| compound | space group | case | method | remark | net magnetic moment [μB/atom] |
|---|---|---|---|---|---|
| AlNi | R-3m | on the lattice of AlCu | DFT (PBEsol) | - | 0.00 |
| NbFe2Al | Fm-3m, cubic | on the lattice of NbRu2Al | DFT-LDA | - | 0.00 |
| TiFe | Pm-3m, cubic | on the lattice of TiRu | DFT-LDA | - | 0.00 |
| VNi3 | I4/mmm | on the lattice of NbNi3 | DFT-LDA | - | 0.00 |
| TiCl2 | Fm-3m, cubic | - | HSE06+D3(BJ) | - | 0.67 |
| AlCoCu2 | P4mm, tetragonal | - | DFT-LDA | - | 0.01 |
| AgRh3 | Pm-3m, cubic | - | DFT (PBEsol) | doubtful | 0.11 |
| VSe | P6_3/mmc, hexagonal | - | DFT (PBE) | not the ground state | 1.14 |
| TiIn3N4 | Pm-3m, cubic | - | DFT (PBE) | - | 0.11 |
| PtRhCu2 | I-4m2 | on the lattice of PtAgCu2 | DFT (PBE) | - | 0.23 |
| C15 CaNi2 | Fd-3m | on the lattice of YNi2 | DFT (PBEsol) | - | 0.00 |
| ScNiSb | F-43m | on the lattice of LuNiSb | DFT (PBEsol) | - | 0.00 |
| TiTaCu2 | P4/mmm, tetragonal | - | DFT (PBEsol) | - | 0.09 |
| HfNiGe | F-43m | on the lattice of HfNiSn | DFT (PBE) | - | 0.00 |
| CoCuAl2 | Fm-3m, cubic | on the lattice of RhCuAl2 | WC | - | 0.00 |
| PdTi | P4/mmm, tetragonal | on the lattice of PdCd | DFT (PBEsol) | doubtful | 0.00 |